Task: estimate the PET-OMat-S (machine-learned potential) result for Sn2BiSbS5 (Cmc21).
Answer: formation energy -0.28 eV/atom

Task: estimate the HSEsol result for wolframite InTaO4 (P2/c).
Answer: electron effective mass 0.97 m_e

Q: What does PET-OMat-S+D3(BJ) (machine-learned potential) give for CsKPb$_2$As$_2$ (#156)?
A: The bulk modulus is 23 GPa.

Task: estimate the WC result for Ti$_5$Co$_4$Al (#123) (-2% biaxial strain in the (110) plane) (remark: doubtful).
Answer: density of states within about 0.2 eV of the Fermi level 1.044 states/eV per atom and spin polarisation near the Fermi level 6.77 %

Task: estimate the SevenNet-l3i5 (machine-learned potential) result for Mg3Ag2P2Se (P4/mmm).
Answer: volume 18.6 Å³/atom

Q: What does SevenNet-l3i5 (machine-learned potential) give for SiGeS$_4$ (#82) (-2% biaxial strain in the (100) plane)?
A: The energy relative to the unstrained cell is 3.422 meV/atom and the mean in-plane stress, positive in tension is -1.153 GPa.

Task: estimate the MACE-MPA-0 (machine-learned potential) result for Sc$_2$FeAlC (#123) (at 6 GPa).
Answer: volume 14.3 Å³/atom

Task: estimate the AK13 result for Sr$_8$Sn$_3$GeP$_8$ (#1) (on the lattice of Ba8Sn3GeP8).
Answer: computed band gap 1.04 eV

Task: estimate the optB88-vdW result for Al$_2$W$_5$ (#166).
Answer: volume 15.8 Å³/atom

Q: What does DFT (PBEsol) give for Gd$_2$CoAl$_4$Si$_2$ (#139) (+1.5% shear strain between [110] and [001])?
A: The magnetic moment is 1.58 μB/atom.

Task: estimate the HSE06 hybrid DFT result for MnCo$_2$Ge (#225) (+2% biaxial strain in the (111) plane).
Answer: volume 12.2 Å³/atom

Q: What does HSE06 hybrid DFT give for NpAl$_3$ (#221) (+3% uniaxial strain along [110]) (remark: not the ground state; doubtful)?
A: The lowest optical phonon at the zone centre (negative if imaginary) is 155.0 cm⁻¹.

Task: estimate the DFT (PBEsol) result for ordered Ca2Cu2Te0.5S0.5Se2 (#2).
Answer: electron effective mass 0.32 m_e

Q: What does r²SCAN+D3(BJ) give for C$_{16}$H$_{10}$ZnN$_4$O$_2$ (#2) (at 6 GPa) (remark: doubtful: the cell isn't fully relaxed)?
A: The computed band gap is 2.26 eV.

Task: estimate the DFT (PBEsol) result for Y$_2$CuAgSe$_4$ (#6) (-1.2% biaxial strain in the (001) plane).
Answer: volume 23.4 Å³/atom

Task: estimate the DFT-LDA result for MgAgP (#129).
Answer: volume 16.8 Å³/atom

Q: What does LDA+U give for V$_3$PO$_7$ (#160) (spins up-up-down)?
A: The largest spin moment on one atom is 1.446 μB and the energy relative to the parallel start is 35.03 meV per V atom.

Q: What does RPA@r²SCAN give for AgPSe2 (R-3m)?
A: The formation energy is 0.09 eV/atom.

Q: What does MACE-MPA-0 (machine-learned potential) give for Mn$_2$Pt$_2$Ni$_3$ (#65)?
A: The formation energy is -0.06 eV/atom.

Q: What does MACE-MPA-0 (machine-learned potential) give for RuPt$_3$GeSi$_3$ (#146)?
A: The lowest optical phonon at the zone centre (negative if imaginary) is 56.11 cm⁻¹.

Q: What does r²SCAN+D3(BJ) give for MgSn$_2$Zn$_3$O$_6$ (#99)?
A: The volume is 15.4 Å³/atom.

Q: What does r2SCAN meta-GGA give for MgGeS3 (Pnma)?
A: The onset of strong absorption (10 per μm) is 1.419 eV, the reflectance at 589 nm is 37.06 %, the refractive index at 589 nm is 3.425, the extinction coefficient at 589 nm is 1.480, the refractive index at 193 nm is 2.278 and the extinction coefficient at 193 nm is 2.155.

Task: estimate the HSE06 hybrid DFT result for LaCdPO (#166).
Answer: computed smallest direct gap 2.219 eV and hole mass (harmonic mean over directions) 0.430 m_e

Q: What does AM05 give for cubic SrSnO$_3$ (-1.5% biaxial strain in the (111) plane)?
A: The electron effective mass is 0.21 m_e.